DFT results

SiC2N4 in Pn-3m
functional: G0W0+BSE
remark: doubtful: the step to a band edge, which was taken from another method's bands, may not hold here
lowest bright exciton energy: 4.972 eV